crystal, space group, functional, strain ε of the best symmetry-retaining coincidence lattice with Si(111) [%], smallest commensurate supercell area on Si(111) with at most 2% strain [Å²], lattice mismatch strain with Si(111) for the best simple match that retains symmetry [%], lattice mismatch strain with Si(111) at the best simple match [%]
Y₂O₂(O₂), #152, r²SCAN, 1.3, 13, 1.3, 1.3